First-principles data

- Al5 Co1 Pd4 (space group P4/mmm): PBEsol atomic volume 14 Å³/atom
- Ge1 Si1 V2 (space group Pmmm): PBEsol atomic volume 13 Å³/atom
- Mo1 P2 V1 (space group P-6m2): r2SCAN atomic volume 14 Å³/atom
- Ag1 Se3 Sn2 (space group Immm), +1% biaxial strain in the (001) plane: PBEsol atomic volume 24 Å³/atom